First-principles data

Within PBEsol, Na2FeC5N6H4O3 (Pnnm) (-2% biaxial strain in the (001) plane) is found to have an energy relative to the unstrained cell of 0.920 meV/atom and a mean in-plane stress, positive in tension of -0.571 GPa.